Computed values

| Formula | Symmetry | System | Functional | Remark | ΔEf [eV] |
|---|---|---|---|---|---|
| Nb₂Ti₃C₅ | No. 166 | neutral vacancy on the C sublattice (site 2 of 3), 40-atom cell, chemical potentials of the pure elements | BEEF-vdW | doubtful: it includes the strain energy of another functional's geometry | 0.66 |
| MgHf2C | P63/mmc | neutral Mg vacancy, 32-atom cell, from the pure elements | PBEsol | - | 1.95 |
| Nb₃AlC₂N₂ | No. 156 | neutral vacancy on the Nb sublattice (next to 4 C), 32-atom cell, chemical potentials of the pure elements | PET-OMAD-S (machine-learned potential) | - | 3.89 |
| In₃Al₅N₆P₂ | No. 156 | neutral vacancy on the Al sublattice (site 1 of 5), 64-atom cell, chemical potentials of the pure elements | HSE06 | doubtful: it includes the strain energy of another functional's geometry | 6.22 |
| Mg5Ag4Zn | P4/mmm | neutral Mg vacancy (site 3 of 3), 40-atom cell, from the pure elements | r²SCAN | - | 1.05 |
| CsMgAgSe₂ | No. 12 | neutral vacancy on the Ag sublattice, 30-atom cell, chemical potentials of the pure elements | BLYP | doubtful: it includes the strain energy of another functional's geometry | 0.94 |
| Ba₂ZnAl₇ | No. 115 | neutral interstitial Al, 40-atom cell, chemical potentials of the pure elements | MACE-MPA-0 (machine-learned potential) | - | 1.17 |
| Ta₂Mo₃S₁₀ | - | neutral antisite Mo on the Ta sublattice (site 2 of 2) in a sheet, 30-atom cell, chemical potentials of the pure elements | optB88-vdW | doubtful: it includes the strain energy of another functional's geometry | 0.66 |
| Ti₄CSb₂P | No. 164 | neutral vacancy on the C sublattice, 32-atom cell, chemical potentials of the pure elements | LDA | doubtful: it includes the strain energy of another functional's geometry | 2.59 |
| Ba₂TiNbO₆ | No. 123 | neutral interstitial Ti, 30-atom cell, chemical potentials of the pure elements | PBEsol | doubtful: two programs disagree under PBEsol | 4.64 |
| AlPS₂Se₂ | No. 16 | neutral vacancy on the S sublattice, 24-atom cell, chemical potentials of the pure elements | rVV10 | - | 1.82 |
| Mg2PbSnSe4 | Pmm2 | neutral Se vacancy (site 3 of 4), 32-atom cell, from the pure elements | r²SCAN | - | 2.63 |
| WMo3Se7Te | Pm | neutral Mo vacancy (next to 6 Se), 24-atom cell, from the pure elements | r2SCAN+D3(BJ) | - | 5.17 |
| Sc₆RuCo | No. 139 | neutral vacancy on the Co sublattice, 32-atom cell, chemical potentials of the pure elements | MACE-MPA-0 (machine-learned potential) | - | 1.10 |
| Zr2AuZn | P4/mmm | neutral Zn-on-Au antisite, 32-atom cell, from the pure elements | r2SCAN+SOC | doubtful: it includes the strain energy of another functional's geometry | 0.51 |
| BaO₂F | No. 160 | neutral vacancy on the F sublattice, 32-atom cell, chemical potentials of the pure elements | r²SCAN | - | 2.16 |
| Pb₆SeTe₅ | No. 47 | neutral vacancy on the Pb sublattice (site 2 of 4), 24-atom cell, chemical potentials of the pure elements | PET-MAD-S 1.6 (machine-learned potential) | - | 1.35 |
| Nb₄CoAs | No. 124 | neutral antisite Co on the Nb sublattice, 24-atom cell, chemical potentials of the pure elements | HSE06 | doubtful: it includes the strain energy of another functional's geometry | 2.66 |
| HfTaNi₆ | No. 187 | neutral vacancy on the Ni sublattice (site 2 of 2), 24-atom cell, chemical potentials of the pure elements | vdW-DF-cx | doubtful: it includes the strain energy of another functional's geometry | 2.01 |
| SrYAl₄ | No. 216 | neutral vacancy on the Sr sublattice, 24-atom cell, chemical potentials of the pure elements | HSE06 | doubtful: it includes the strain energy of another functional's geometry | 1.45 |
| MgCdZnO₃ | No. 10 | neutral vacancy on the Zn sublattice (site 1 of 2), 24-atom cell, chemical potentials of the pure elements | SevenNet-l3i5 (machine-learned potential) | - | 3.27 |
| Mg₂AgO₆I | No. 146 | neutral antisite I on the Mg sublattice (site 1 of 2), 40-atom cell, chemical potentials of the pure elements | TM | doubtful: it includes the strain energy of another functional's geometry | 7.42 |
| Sn₅Ge₄Si | No. 8 | neutral vacancy on the Sn sublattice (site 1 of 5), 30-atom cell, chemical potentials of the pure elements | PBEsol | - | 1.74 |
| SrRuZnP | No. 129 | neutral vacancy on the Sr sublattice, 32-atom cell, chemical potentials of the pure elements | PBEsol | - | 2.72 |